{"compound": "orthorhombic B3P2As", "space_group": "Imm2, orthorhombic", "method": "DFT-PBEsol", "formation enthalpy [eV/atom]": -0.29}